DFT results

DFT-r2SCAN run on glassy InGaZnO4, In atom (bonded to 6 O; 3.53 Å from the defect) at an O vacancy holding one H (charge -1; as H on metal; the missing O was bonded to 3 In and 1 Ga; nearest metals In at 1.6 Å, In at 1.8 Å, In at 2.2 Å, Zn at 3.5 Å and Ga at 3.6 Å) (remark: such values missed their lab check, which had only other elements; a learned potential made the glass; metals trap two of the electrons, and in HSE06 such forms are almost never as stable as charge +1) finished: ¹¹⁵In NMR quadrupolar coupling parameter C_Q = 269 MHz, EFG asymmetry parameter η = 0.73